## CrNiC in Pnma
DFT-r2SCAN results
remark: the magnetic order is undecided
magnetization M: 0.03 μB per atom

## SrV4Si2 in Cmmm
DFT-r2SCAN results
remark: the magnetic order is undecided
magnetization M: 0.00 μB per atom

## tetragonal Y$_7$Zn$_2$H$_{10}$ in I4/mmm
DFT-PBEsol results
magnetization M: 0.00 μB per atom

## hexagonal CuMgCrTe$_3$ in P6$_3$mc
r2SCAN+rVV10 results
remark: the magnetic order is undecided
magnetization M: 0.50 μB per atom

## monoclinic Cs$_2$Ag$_2$CdAs$_2$ in C2/m
r2SCAN+rVV10 results
magnetization M: 0.00 μB per atom

## monoclinic Pd$_5$As$_3$ in C2
r2SCAN+rVV10 results
magnetization M: 0.00 μB per atom

## FeIn2SiSe6 in P1
r2SCAN+rVV10 results
magnetization M: 0.00 μB per atom

## monoclinic SiP$_2$N$_4$S in P2$_1$
r2SCAN+rVV10 results
magnetization M: 0.00 μB per atom

## triclinic CrNbO$_5$ in P-1
r2SCAN+U+rVV10 results
remark: the magnetic order is undecided
magnetization M: 0.14 μB per atom

## triclinic Bi$_4$O$_2$(SO$_4$)S$_3$ in P1
r2SCAN+rVV10 results
magnetization M: 0.00 μB per atom

## L12 Fe$_3$Ge
DFT-PBEsol results
magnetization M: 1.56 μB per atom
observed: saturation moment per atom 1.65 μB (cubic L1_2 (ε1), 0 K)

## monoclinic SrLaFeTaO$_6$ in Pc
r2SCAN+U results
magnetization M: 0.00 μB per atom

## orthorhombic NiFeAl$_2$S$_5$ in Pnma
r2SCAN+rVV10 results
magnetization M: 0.00 μB per atom

## TaMnSi2 in Pnma
DFT-r2SCAN results
magnetization M: 0.00 μB per atom

## Mn2SnSiO6 in Pm
r2SCAN+U+rVV10 results
magnetization M: 0.00 μB per atom

## Li3MnAl2NbO7 in P3m1
r2SCAN+U results
magnetization M: 0.00 μB per atom

## hexagonal GaMo$_3$N$_5$ in P-6m2
DFT-r2SCAN results
magnetization M: 0.00 μB per atom

## orthorhombic Ba$_3$CaGeN$_4$ in Pnna
DFT-r2SCAN results
magnetization M: 0.00 μB per atom

## monoclinic ZnZrTe$_3$ in C2/m
r2SCAN+rVV10 results
magnetization M: 0.00 μB per atom

## tetragonal Zr$_2$VMo$_5$N$_3$ in P4/mmm
DFT-r2SCAN results
magnetization M: 0.00 μB per atom

## NaTiHg in P21/m
DFT-r2SCAN results
magnetization M: 0.00 μB per atom

## monoclinic V$_3$As$_2$Se$_3$ in Cm
r2SCAN+rVV10 results
magnetization M: 0.00 μB per atom

## trigonal KTiCd$_5$ in P3m1
DFT-r2SCAN results
magnetization M: 0.01 μB per atom

## cubic LiPd$_2$H$_4$ in Fd-3m
DFT-r2SCAN results
magnetization M: 0.00 μB per atom